compound & space group & case & theory & volume per atom [A^3/atom] \\
\hline
FeIr₃ & P4/mmm & +1.5% biaxial strain in the (001) plane & DFT (r2SCAN) & 14.0 \\